{"compound": "amorphous Ga2O3 (a-Ga2O3)", "system": "Ga atom (bonded to 5 O; 2.94 Å from the defect) at an O vacancy with one H 2.9 Å away (charge -1; as H on metal; the missing O was bonded to 3 Ga; the metals nearest to the vacant site are Ga at 1.3 Å, Ga at 1.6 Å, Ga at 2.6 Å, Ga at 3.5 Å and Ga at 3.5 Å)", "method": "r2SCAN", "remark": "not checked against measurements; a learned potential made the glass; metals trap two of the electrons; without the cell's charged background, about 0.2 eV higher per unit of positive charge; with the core hole its sign may differ", "initial-state Ga 1s binding-energy shift (relative to its element's mean in the defect-free film) [eV]": -0.24, "initial-state Ga 1s binding-energy shift (relative to the same atom without the defect) [eV]": -0.07}
{"compound": "amorphous phase of In-Ga-Zn-O with 1:2:1 cation stoichiometry", "system": "Ga atom (bonded to 4 O; 3.25 Å from the defect) at an O vacancy holding two H (charge 0; as two H on metals; the missing O was bonded to 2 Ga and 1 Zn; nearest metals Ga at 1.7 Å, Zn at 2.6 Å, Ga at 2.6 Å, Ga at 3.1 Å and Ga at 3.1 Å)", "method": "r2SCAN", "remark": "not checked against measurements; a learned potential made the glass; includes a lasting rearrangement of the glass; with the core hole its sign may differ", "initial-state Ga 1s binding-energy shift (relative to its element's mean in the defect-free film) [eV]": -0.15, "initial-state Ga 1s binding-energy shift (relative to the same atom without the defect) [eV]": -0.33}
{"compound": "amorphous phase of In-Ga-Zn-O with 2:1:1 cation stoichiometry", "system": "Ga atom (bonded to 5 O; 3.87 Å from the defect) at interstitial H (charge -1; as a hydroxyl; nearest metals Zn at 2.4 Å, Zn at 2.4 Å, Ga at 2.8 Å, In at 2.9 Å and Ga at 3.0 Å)", "method": "r2SCAN", "remark": "not checked against measurements; a learned potential made the glass; it may ionize in a larger cell; metals trap two of the electrons, and in HSE06 such forms are almost never as stable as charge +1; without the cell's charged background, about 0.2 eV higher per unit of positive charge; with the core hole its sign may differ", "initial-state Ga 1s binding-energy shift (relative to its element's mean in the defect-free film) [eV]": -0.23, "initial-state Ga 1s binding-energy shift (relative to the same atom without the defect) [eV]": -0.01}
{"compound": "amorphous ternary oxide containing gallium and zinc in a mole ratio of 1 to 1", "system": "Ga atom (bonded to 4 O; 3.38 Å from the defect) at interstitial H (charge -1; as H on metal; nearest metals Zn at 1.7 Å, Zn at 1.7 Å, Ga at 3.1 Å, Ga at 3.2 Å and Ga at 3.4 Å)", "method": "r2SCAN", "remark": "not checked against measurements; a learned potential made the glass; usually not the lowest form at this charge; without the cell's charged background, about 0.2 eV higher per unit of positive charge; with the core hole its sign may differ", "initial-state Ga 1s binding-energy shift (relative to its element's mean in the defect-free film) [eV]": -0.33, "initial-state Ga 1s binding-energy shift (relative to the same atom without the defect) [eV]": -0.04}
{"compound": "amorphous ternary oxide containing gallium and zinc in a mole ratio of 1 to 5", "system": "Ga atom (bonded to 4 O; 3.80 Å from the defect) at an O vacancy (charge 0; the missing O was bonded to 1 Ga and 3 Zn; nearest metals Ga at 1.6 Å, Zn at 1.7 Å, Zn at 2.6 Å, Zn at 2.8 Å and Ga at 3.2 Å)", "method": "r2SCAN", "remark": "not checked against measurements; a learned potential made the glass; with the core hole its sign may differ", "initial-state Ga 1s binding-energy shift (relative to its element's mean in the defect-free film) [eV]": 0.22, "initial-state Ga 1s binding-energy shift (relative to the same atom without the defect) [eV]": 0.06}
{"compound": "a-InGaZnO4 at a low density of 5.24 g/cm³", "system": "Ga atom (bonded to 5 O; 3.85 Å from the defect) at an O vacancy with one H 2.4 Å away (charge -1; as H on metal; the missing O was bonded to 1 Ga and 2 Zn; the metals nearest to the vacant site are Zn at 1.5 Å, Ga at 1.6 Å, Zn at 1.6 Å, Zn at 3.5 Å and Ga at 3.6 Å)", "method": "r2SCAN", "remark": "not checked against measurements; a learned potential made the glass; metals trap two of the electrons, and in HSE06 such forms are almost never as stable as charge +1; without the cell's charged background, about 0.2 eV higher per unit of positive charge; with the core hole its sign may differ", "initial-state Ga 1s binding-energy shift (relative to its element's mean in the defect-free film) [eV]": -0.05, "initial-state Ga 1s binding-energy shift (relative to the same atom without the defect) [eV]": -0.03}
{"compound": "amorphous ternary oxide containing gallium and zinc in a mole ratio of 1 to 2", "system": "Ga atom (bonded to 4 O; 2.61 Å from the defect) at interstitial H (charge -1; as a hydroxyl; nearest metals Zn at 2.4 Å, Ga at 2.6 Å, Zn at 2.6 Å, Ga at 2.6 Å and Zn at 3.0 Å)", "method": "r2SCAN", "remark": "not checked against measurements; a learned potential made the glass; metals trap two of the electrons, and in HSE06 such forms are almost never as stable as charge +1; without the cell's charged background, about 0.2 eV higher per unit of positive charge; with the core hole its sign may differ", "initial-state Ga 1s binding-energy shift (relative to its element's mean in the defect-free film) [eV]": -0.12, "initial-state Ga 1s binding-energy shift (relative to the same atom without the defect) [eV]": 0.08}
{"compound": "amorphous phase of In-Ga-Zn-O with 4:2:3 cation stoichiometry", "system": "Ga atom (bonded to 4 O; 3.20 Å from the defect) at an O vacancy holding one H (charge -1; as H on metal; the missing O was bonded to 2 In and 1 Ga; nearest metals In at 1.8 Å, In at 1.8 Å, Ga at 2.1 Å, In at 3.1 Å and Ga at 3.2 Å)", "method": "r2SCAN", "remark": "not checked against measurements; a learned potential made the glass; it may ionize in a larger cell; metals trap two of the electrons, and in HSE06 such forms are almost never as stable as charge +1; without the cell's charged background, about 0.2 eV higher per unit of positive charge; with the core hole its sign may differ", "initial-state Ga 1s binding-energy shift (relative to its element's mean in the defect-free film) [eV]": -0.12, "initial-state Ga 1s binding-energy shift (relative to the same atom without the defect) [eV]": 0.00}
{"compound": "amorphous ternary oxide containing indium and gallium in a mole ratio of 1 to 1", "system": "Ga atom (bonded to 5 O; 4.00 Å from the defect) at an O vacancy (charge 0; the missing O was bonded to 1 In and 2 Ga; nearest metals In at 1.3 Å, Ga at 1.6 Å, In at 3.5 Å, Ga at 3.5 Å and Ga at 3.5 Å)", "method": "r2SCAN", "remark": "not checked against measurements; a learned potential made the glass; includes a lasting rearrangement of the glass; with the core hole its sign may differ", "initial-state Ga 1s binding-energy shift (relative to its element's mean in the defect-free film) [eV]": 0.29, "initial-state Ga 1s binding-energy shift (relative to the same atom without the defect) [eV]": -0.14}
{"compound": "amorphous phase of In-Ga-Zn-O with 1:3:2 cation stoichiometry", "system": "Ga atom (bonded to 4 O; 2.95 Å from the defect) at an O vacancy (charge +2; the missing O was bonded to 2 In, 1 Ga and 1 Zn; nearest metals Zn at 2.2 Å, In at 2.3 Å, In at 2.3 Å, Ga at 2.9 Å and Ga at 3.2 Å)", "method": "r2SCAN", "remark": "not checked against measurements; a learned potential made the glass; without the cell's charged background, about 0.2 eV higher per unit of positive charge; with the core hole its sign may differ", "initial-state Ga 1s binding-energy shift (relative to its element's mean in the defect-free film) [eV]": 0.78, "initial-state Ga 1s binding-energy shift (relative to the same atom without the defect) [eV]": 0.59}
{"compound": "amorphous ternary oxide containing indium and gallium in a mole ratio of 2 to 1", "system": "Ga atom (neighbours O at 1.80, 1.84, 1.85 and 1.97 Å; nearest metal In at 3.10 Å), non-defective cell, melt-quench realization 5", "method": "r2SCAN", "remark": "not checked against measurements; a learned potential made the glass", "initial-state Ga 1s binding-energy shift (relative to its element's mean in the defect-free film) [eV]": 0.02}
{"compound": "amorphous ternary oxide containing gallium and zinc in a mole ratio of 2 to 1", "system": "Ga atom (bonded to 4 O; 3.72 Å from the defect) at interstitial H (charge +1; as a hydroxyl; nearest metals Ga at 2.4 Å, Zn at 2.5 Å, Zn at 2.6 Å, Ga at 2.7 Å and Ga at 3.0 Å)", "method": "r2SCAN", "remark": "not checked against measurements; a learned potential made the glass; includes a lasting rearrangement of the glass; without the cell's charged background, about 0.2 eV higher per unit of positive charge; with the core hole its sign may differ", "initial-state Ga 1s binding-energy shift (relative to its element's mean in the defect-free film) [eV]": -0.20, "initial-state Ga 1s binding-energy shift (relative to the same atom without the defect) [eV]": -0.09}
{"compound": "amorphous ternary oxide containing gallium and zinc in a mole ratio of 5 to 1", "system": "Ga atom (bonded to 4 O; to 5 O without the defect; 2.08 Å from the defect) at an O vacancy (charge +2; the missing O was bonded to 2 Ga and 1 Zn; nearest metals Ga at 2.0 Å, Ga at 2.1 Å, Zn at 2.5 Å, Ga at 3.6 Å and Zn at 3.7 Å)", "method": "r2SCAN", "remark": "not checked against measurements; a learned potential made the glass; without the cell's charged background, about 0.2 eV higher per unit of positive charge; with the core hole its sign may differ", "initial-state Ga 1s binding-energy shift (relative to its element's mean in the defect-free film) [eV]": 0.59, "initial-state Ga 1s binding-energy shift (relative to the same atom without the defect) [eV]": 0.60}
{"compound": "amorphous ternary oxide containing indium and gallium in a mole ratio of 1 to 5", "system": "Ga atom (bonded to 4 O; 3.36 Å from the defect) at an O vacancy (charge +2; the missing O was bonded to 2 Ga; nearest metals Ga at 2.7 Å, Ga at 2.7 Å, Ga at 2.9 Å, Ga at 2.9 Å and Ga at 3.4 Å)", "method": "r2SCAN", "remark": "not checked against measurements; a learned potential made the glass; includes a lasting rearrangement of the glass; without the cell's charged background, about 0.2 eV higher per unit of positive charge; with the core hole its sign may differ", "initial-state Ga 1s binding-energy shift (relative to its element's mean in the defect-free film) [eV]": -0.17, "initial-state Ga 1s binding-energy shift (relative to the same atom without the defect) [eV]": -0.24}
{"compound": "amorphous phase of In-Ga-Zn-O with 1:4:1 cation stoichiometry", "system": "Ga atom (bonded to 5 O; 3.93 Å from the defect) at an O vacancy holding one H (charge -1; as H on metal; the missing O was bonded to 1 In, 2 Ga and 1 Zn; nearest metals Zn at 2.1 Å, In at 2.2 Å, Ga at 2.2 Å, Ga at 2.8 Å and Zn at 3.1 Å)", "method": "r2SCAN", "remark": "not checked against measurements; a learned potential made the glass; it may ionize in a larger cell; metals trap two of the electrons, and in HSE06 such forms are almost never as stable as charge +1; without the cell's charged background, about 0.2 eV higher per unit of positive charge; with the core hole its sign may differ", "initial-state Ga 1s binding-energy shift (relative to its element's mean in the defect-free film) [eV]": -0.04, "initial-state Ga 1s binding-energy shift (relative to the same atom without the defect) [eV]": -0.08}
{"compound": "amorphous In-Ga-Zn oxide (In:Ga:Zn = 3:2:1)", "system": "Ga atom (bonded to 4 O; 3.24 Å from the defect) at interstitial H (charge +1; as a hydroxyl; nearest metals In at 2.5 Å, Zn at 2.5 Å, Zn at 2.8 Å, In at 2.9 Å and In at 3.0 Å)", "method": "r2SCAN", "remark": "not checked against measurements; a learned potential made the glass; without the cell's charged background, about 0.2 eV higher per unit of positive charge; with the core hole its sign may differ", "initial-state Ga 1s binding-energy shift (relative to its element's mean in the defect-free film) [eV]": 0.02, "initial-state Ga 1s binding-energy shift (relative to the same atom without the defect) [eV]": 0.07}
{"compound": "amorphous ternary oxide containing indium and gallium in a mole ratio of 1 to 2", "system": "Ga atom (bonded to 3 O and 1 H; to 4 O without the defect; 1.69 Å from the defect) at an O vacancy holding two H (charge +2; as one H on metal and a hydroxyl; the missing O was bonded to 2 Ga; nearest metals Ga at 1.8 Å, Ga at 2.0 Å, Ga at 2.7 Å, In at 3.3 Å and In at 3.5 Å)", "method": "r2SCAN", "remark": "not checked against measurements; a learned potential made the glass; without the cell's charged background, about 0.2 eV higher per unit of positive charge; with the core hole its sign may differ", "initial-state Ga 1s binding-energy shift (relative to its element's mean in the defect-free film) [eV]": 0.97, "initial-state Ga 1s binding-energy shift (relative to the same atom without the defect) [eV]": 0.84}
{"compound": "amorphous ternary oxide containing indium and gallium in a mole ratio of 3 to 1", "system": "Ga atom (bonded to 4 O; 3.45 Å from the defect) at an O vacancy (charge 0; the missing O was bonded to 2 In and 2 Ga; nearest metals Ga at 1.7 Å, In at 2.3 Å, Ga at 2.4 Å, In at 2.5 Å and Ga at 3.5 Å)", "method": "r2SCAN", "remark": "not checked against measurements; a learned potential made the glass; the structure isn't a minimum in HSE06; it may ionize in a larger cell; with the core hole its sign may differ", "initial-state Ga 1s binding-energy shift (relative to its element's mean in the defect-free film) [eV]": 0.43, "initial-state Ga 1s binding-energy shift (relative to the same atom without the defect) [eV]": 0.16}
{"compound": "amorphous phase of In-Ga-Zn-O with 1:1:4 cation stoichiometry", "system": "Ga atom (bonded to 4 O and 1 H; to 5 O without the defect; 1.88 Å from the defect) at an O vacancy holding one H (charge +1; as H on metal; the missing O was bonded to 2 Ga and 2 Zn; nearest metals Ga at 1.8 Å, Ga at 1.9 Å, Zn at 2.5 Å, Zn at 2.7 Å and Zn at 3.3 Å)", "method": "r2SCAN", "remark": "not checked against measurements; a learned potential made the glass; includes a lasting rearrangement of the glass; without the cell's charged background, about 0.2 eV higher per unit of positive charge; with the core hole its sign may differ", "initial-state Ga 1s binding-energy shift (relative to its element's mean in the defect-free film) [eV]": 0.74, "initial-state Ga 1s binding-energy shift (relative to the same atom without the defect) [eV]": 0.48}
{"compound": "amorphous In-Ga-Zn oxide (In:Ga:Zn = 2:3:1)", "system": "Ga atom (bonded to 4 O; 3.81 Å from the defect) at an O vacancy holding one H (charge +1; as H on metal; the missing O was bonded to 2 Ga and 1 Zn; nearest metals Ga at 1.7 Å, Zn at 2.2 Å, Ga at 2.2 Å, Zn at 2.8 Å and Ga at 3.2 Å)", "method": "r2SCAN", "remark": "not checked against measurements; a learned potential made the glass; includes a lasting rearrangement of the glass; without the cell's charged background, about 0.2 eV higher per unit of positive charge; with the core hole its sign may differ", "initial-state Ga 1s binding-energy shift (relative to its element's mean in the defect-free film) [eV]": 0.05, "initial-state Ga 1s binding-energy shift (relative to the same atom without the defect) [eV]": 0.12}
{"compound": "amorphous phase of In-Ga-Zn-O with 1:3:6 cation stoichiometry", "system": "Ga atom (bonded to 4 O; 3.08 Å from the defect) at an O vacancy with one H 2.3 Å away (charge -1; as H on metal; the missing O was bonded to 1 Ga and 3 Zn; the metals nearest to the vacant site are Ga at 1.5 Å, Zn at 1.7 Å, Zn at 1.7 Å, Zn at 2.6 Å and In at 3.4 Å)", "method": "r2SCAN", "remark": "not checked against measurements; a learned potential made the glass; metals trap two of the electrons, and in HSE06 such forms are almost never as stable as charge +1; without the cell's charged background, about 0.2 eV higher per unit of positive charge; with the core hole its sign may differ", "initial-state Ga 1s binding-energy shift (relative to its element's mean in the defect-free film) [eV]": -0.18, "initial-state Ga 1s binding-energy shift (relative to the same atom without the defect) [eV]": -0.10}
{"compound": "amorphous In-Ga-Zn oxide (In:Ga:Zn = 2:1:3)", "system": "Ga atom (bonded to 4 O; 3.48 Å from the defect) at interstitial H (charge -1; as H on metal; nearest metals Zn at 1.7 Å, Zn at 1.8 Å, Zn at 1.9 Å, Ga at 3.5 Å and In at 3.5 Å)", "method": "r2SCAN", "remark": "not checked against measurements; a learned potential made the glass; usually not the lowest form at this charge; includes a lasting rearrangement of the glass; without the cell's charged background, about 0.2 eV higher per unit of positive charge; with the core hole its sign may differ", "initial-state Ga 1s binding-energy shift (relative to its element's mean in the defect-free film) [eV]": -0.27, "initial-state Ga 1s binding-energy shift (relative to the same atom without the defect) [eV]": 0.06}
{"compound": "amorphous In-Ga-Zn oxide (In:Ga:Zn = 1:1:2)", "system": "Ga atom (bonded to 4 O; 3.82 Å from the defect) at an O vacancy holding one H (charge +1; as H on metal; the missing O was bonded to 1 In, 1 Ga and 2 Zn; nearest metals Ga at 1.8 Å, Zn at 2.2 Å, In at 2.5 Å, Zn at 2.9 Å and Ga at 3.2 Å)", "method": "r2SCAN", "remark": "not checked against measurements; a learned potential made the glass; without the cell's charged background, about 0.2 eV higher per unit of positive charge; with the core hole its sign may differ", "initial-state Ga 1s binding-energy shift (relative to its element's mean in the defect-free film) [eV]": -0.31, "initial-state Ga 1s binding-energy shift (relative to the same atom without the defect) [eV]": 0.15}